Computed values

crystal; case; theory; remark; result
N on O's site with added F near the interface of amorphous Al2O3 on amorphous InGaZnO4; 6.5 Å into the amorphous InGaZnO4 from interface 1; TASK; "one site in one model; a metastable level in HSE06; includes a wider rearrangement of the stack; the same calculation in HSE06 missed its lab check"; "defect level (+2/+1) above EV of a-InGaZnO4 1.39 eV; defect level (+1/0) above EV of a-InGaZnO4 1.26 eV"
oxygen vacancy (V_O) close to the interface between amorphous SiO2 and amorphous InGaZnO4; 4.2 Å into the amorphous InGaZnO4 from interface 1, at a site bonded to 1 Ga + 2 In; DFT-HSE06; "one site in one model; one charge is only metastable; the glass itself may hold the carrier; a nearby site is lower; a lower state of another sort isn't counted; a lower structure may be missing; this method missed its lab check"; "defect level (+2/+1) above EV of a-InGaZnO4 2.79 eV; depth of the (+2/+1) defect level below the conduction band edge of amorphous InGaZnO4 -0.16 eV; defect level (+2/+1) above EV of a-SiO2 3.15 eV; depth of the (+2/+1) defect level below the conduction band edge of amorphous SiO2 4.32 eV"